formula & space group & case & method & remark & result \\
\hline
α-alumina & - & C-for-Al substitution paired with a C-for-O substitution & r2SCAN meta-GGA & a level of C_Al–C_O may be missing & metastable E(+2/+3) - E_VBM 2.45 eV; metastable E(+1/+2) - E_VBM 1.97 eV; metastable E(0/+1) - E_VBM 1.92 eV; metastable E(-2/-1) - E_VBM 5.38 eV; metastable E(-3/-2) - E_VBM 4.34 eV \\
monoclinic Sr₂InTaO₆ & C2/m, No. 12 & Ta vacancy & DD-RSH-CAM & further charges may be stable & E(-5/-3) - E_VBM 3.16 eV; E_CBM - E(-5/-3) 3.95 eV \\
monoclinic ordered Mg₀.₅Cd₀.₅O & Cm, No. 8 & Li-for-Cd substitution, 2a site at (0.75, 0, 0.23) & r2SCAN with HSE06 band edges & - & E(-1/0) - E_VBM 1.04 eV; E_CBM - E(-1/0) 1.38 eV \\
(101) tetragonal Ba₃In₂O₆ surface & I4/mmm, No. 139 & outermost layer InO, subsurface O & r2SCAN meta-GGA & - & perpendicular relaxation of the outermost indium atoms away from the slab's central plane -0.16 Å; perpendicular relaxation of the outermost oxygen atoms away from the slab's central plane 0.04 Å \\